Calculated properties

1. monoclinic SnGeTi4O12 (space group C2): SevenNet-0 (machine-learned potential) (remark: without LO-TO splitting) maximum zone-center phonon frequency (no LO-TO splitting) 939 cm⁻¹
2. Ni4InGaZn2 (space group Pmmm): PBEsol formation energy from the elements -0.25 eV/atom
3. hexagonal WTi2HfS8 (space group P-6m2): PBE+D3(BJ) formation energy from the elements -1.21 eV/atom
4. tetragonal In3GaTe4 (space group I422), under biaxial strain of -1.5% in the (110) plane: LDA elastic strain energy 3.250 meV per atom, ⟨σ∥⟩ (tension positive) -1.259 GPa